1. SiO₂ (amorphous, surface OH: 4.1 nm⁻²), band of the O-H stretch of hydrogen-bonded OH bonded to Hf and Si (one mode per cell) at the reacting site before the step O-H* + O-HfI3* → (O)2HfI2* + HI (earlier: HfI4 binds at O-H and loses I as HI), cell area 1.5 nm²: DFT-PBEsol (remark: not checked against measurements; one small patch, and a learned potential made the glass) IR band intensity per simulation cell (electric field along the surface normal) 110 km/mol